| crystal | symmetry | method | remark | ΔH_f [eV atom⁻¹] |
|---|---|---|---|---|
| CaSrZr2O6 | Pmm2, No. 25 | MACE-MPA-0 (machine-learned potential) | - | -3.33 |
| CoPtCu6 | P-6m2, No. 187 | r2SCAN+rVV10 | doubtful: it includes the strain energy of another functional's geometry | 0.04 |
| Ba2SrTi3O9 | Amm2 | MACE-MPA-0 (machine-learned potential) | - | -3.25 |
| SnPb2O6 | C2/m, No. 12 | GGA-PBEsol | - | -1.10 |
| zirconium germanate | I-4m2, No. 119 | SCAN | - | -2.71 |
| MnSnBi | Fmmm, No. 69 | GGA-PBEsol | doubtful: it includes the strain energy of another functional's geometry | 0.14 |
| CoPt2NiAl4 | Amm2 | PET-OMat-S (machine-learned potential) | - | -0.77 |
| ordered CuCl0.25I0.75 | Cm, No. 8 | GGA-PBEsol | - | -0.29 |